Calculated properties

| Compound | System | Functional | Remark | ¹⁷O isotropic hfcc [MHz] | ¹⁷O hyperfine principal value (smallest in magnitude) [MHz] | Intermediate-magnitude principal value of the ¹⁷O hyperfine tensor [MHz] | Principal ¹⁷O hyperfine coupling constant of largest magnitude [MHz] |
|---|---|---|---|---|---|---|---|
| amorphous InGaZnO4 of low density (4.75 g/cm³) | O atom (neighbours Ga at 1.85 Å (which has 4 O), Zn at 1.91 Å (3 O), Ga at 1.92 Å (3 O); 3.11 Å from the defect) at an O vacancy holding two H (charge +1; as H2; the missing O was bonded to 1 Ga and 2 Zn; nearest metals Ga at 1.8 Å, Zn at 2.6 Å, Zn at 2.8 Å, In at 3.1 Å and Ga at 3.7 Å) | HSE06 on r²SCAN geometries | not checked against measurements; a learned potential made the glass; the structure isn't a minimum in HSE06; this form is never the stable one in HSE06 | -100 | -86.0 | -87.0 | -126 |